First-principles data

formula  space group  case  theory  calculated energy gap [eV]
tetragonal CuPtCo5  I4mm, tetragonal  +2.25% shear strain between [110] and [001]  HSE12  0.00